Calculated properties

An isolated sheet of InBi2SbSe6 was studied in DFT-r2SCAN (remark: doubtful), where its CBM depth below vacuum equals 4.6 eV.

Within WC, an isolated sheet of HfSeTe (+3% equibiaxial in-plane strain) is found to have a CBM depth below vacuum of 4.7 eV.

Within PBE+D3(BJ), an isolated sheet of ordered Ga0.5Al0.5Te (-0.8% equibiaxial in-plane strain) (remark: doubtful) is found to have a CBM depth below vacuum of 3.5 eV.

Within DFT-PBEsol, an isolated sheet of LaOBiS2 is found to have a CBM depth below vacuum of 4.5 eV.

An isolated sheet of GeSb2SeTe3 was studied in DFT-PBEsol (remark: doubtful), where its CBM depth below vacuum equals 4.8 eV.

Within DFT-HSE06, a sheet of ZrSSe (remark: doubtful) is found to have a CBM depth below vacuum of 5.0 eV.

Within DFT-r2SCAN, a sheet of Sn2SSe3 (remark: doubtful) is found to have a CBM depth below vacuum of 5.2 eV.

Within DFT (LDA), an isolated sheet of SnSSe (remark: doubtful) is found to have a CBM depth below vacuum of 5.6 eV.

An isolated sheet of ordered GeSe0.5Te0.5 (+1% equibiaxial in-plane strain) was studied in r²SCAN+rVV10, where its CBM depth below vacuum equals 3.6 eV.

An isolated sheet of ordered SnS1.5Se0.5 was studied in rSCAN (remark: doubtful: the cells may differ in a second way, such as a distortion that only some of them made, so their differences needn't come from the stated change), where its CBM depth below vacuum equals 5.5 eV.

Within PBEsol+D3, an isolated sheet of Sb2Br2ClI3 (remark: doubtful) is found to have a CBM depth below vacuum of 3.8 eV.

An isolated sheet of chromium trichloride was studied in DFT-PBEsol, where its CBM depth below vacuum equals 4.7 eV.

Within DFT-r2SCAN, an isolated sheet of ordered W0.5Mo0.5O3 (-2% equibiaxial in-plane strain) (remark: doubtful) is found to have a CBM depth below vacuum of 7.8 eV.

Within DFT-PBE, an isolated sheet of ScGe2SbS5 (uniaxial strain of +1% parallel to the shortest primitive vector) (remark: doubtful) is found to have a CBM depth below vacuum of 5.5 eV.

An isolated sheet of Ga6Te3Se2S (uniaxial strain of +3% parallel to the shortest primitive vector) was studied in PBE0 (remark: doubtful), where its CBM depth below vacuum equals 4.0 eV.

An isolated sheet of ordered Hf0.75Zr0.25Se2 was studied in PBE0@PBE, where its CBM depth below vacuum equals 4.3 eV.

A sheet of IrNbS4 was studied in DFT-PBE, where its CBM depth below vacuum equals 4.9 eV.

Within DFT-r2SCAN, an isolated sheet of SnHf3S8 is found to have a CBM depth below vacuum of 6.3 eV.

An isolated sheet of CuTe2Cl (+3.6% equibiaxial in-plane strain) was studied in WC, where its CBM depth below vacuum equals 4.2 eV.

An isolated sheet of CdMnCl4 was studied in DFT-HSE06, where its CBM depth below vacuum equals 3.2 eV.

Within rSCAN, a sheet of NiSnO2Cl2 (remark: doubtful) is found to have a CBM depth below vacuum of 4.2 eV.

Within LAK, an isolated sheet of Hf4S3Te3Se2 (+2% equibiaxial in-plane strain) is found to have a CBM depth below vacuum of 4.8 eV.

Within DFT-HSE06, an isolated sheet of boron monoarsenide is found to have a CBM depth below vacuum of 4.0 eV.

An isolated sheet of AsSbSeTe2 (+6% equibiaxial in-plane strain) was studied in DFT-PBE, where its CBM depth below vacuum equals 5.2 eV.